Compound  Symmetry  Case  Functional  Result  measured
scrutinyite (PbO2)  -  applied [001]–[100] shear of +2.4%  GGA-PBEsol  computed band-gap energy 0.00 eV  unstrained PbO2 (β, P42/mnm): optical gap 1.7 eV
MgRuO4  Pnc2  +1.6% biaxial strain in the (001) plane, other dimensions held  SevenNet-0 (machine-learned potential)  strain energy per atom 3.927 meV per atom; average in-plane stress (tensile positive) 3.446 GPa  -